Computed values

compound	symmetry	system	theory	remark	formation energy [eV atom⁻¹]
Ti2CrCo	P4/mmm, no. 123	-	r2SCAN meta-GGA	-	-0.10
Ta5NbW6	Immm	-	DFT (PBEsol)	-	-0.09
Cs2UBr6	Fm-3m, no. 225	-	HSE06 hybrid DFT	doubtful: it includes the strain energy of another functional's geometry	-1.86
W3Mo2S5Se5	Cm, no. 8	atomically thin sheet, 1L	MACE-MPA-0+D3(BJ) (machine-learned potential)	-	-0.69
V8Co	I4/mmm, no. 139	-	MACE-MPA-0 (machine-learned potential)	-	-0.07
MgPt4Pd4	I4/mmm, no. 139	-	r2SCAN meta-GGA	-	-0.28
NaCaClBr2	Cmcm, no. 63	-	DFT (PBEsol)	-	-2.05
Hf2WAl2Ga	C2/m, no. 12	-	N12	-	-0.38
TiV3O8	Immm	-	WC	doubtful: it includes the strain energy of another functional's geometry	-2.78
Al2SnSe	I-42d, no. 122	-	r2SCAN meta-GGA	-	-0.30
Cd3S2Te	P63mc	-	DFT (PBEsol)	-	-0.51
Bi3SeS3	P2_1/m, no. 11	-	DFT (PBEsol)	-	-0.30
Sr3Mg2As4	C2/m	-	PET-OMat-S (machine-learned potential)	-	-0.97
Ir4Rh4Zn4AlIn3	P-43m, no. 215	-	r2SCAN meta-GGA	-	-0.41
CaPd4In2Sn	R-3m	-	DFT (PBEsol)	-	-0.60
Zr2Co2Al	P4/mbm, no. 127	-	PET-OMat-S (machine-learned potential)	-	-0.44
Mn4GaAl5	C2/m	-	HSE06 hybrid DFT	doubtful: it includes the strain energy of another functional's geometry	-0.05
CaCdOS	Pmm2, no. 25	-	r2SCAN meta-GGA	-	-1.86
CoPt3Ni3	Imm2, no. 44	-	r2SCAN meta-GGA	-	-0.08
MgCdZnSe3	P3m1	-	HSE06 hybrid DFT	-	-1.00
In2AlPAs2	I-4m2	-	DFT (PBEsol)	-	-0.27
Sc3HfCu2	P4mm, no. 99	-	DFT (PBEsol)	-	-0.11
Fe7Co5Ni2	P4/mmm, no. 123	-	r2SCAN+rVV10	-	-0.15
Co3Ni4Cu	P4mm, no. 99	-	SevenNet-l3i5 (machine-learned potential)	-	0.00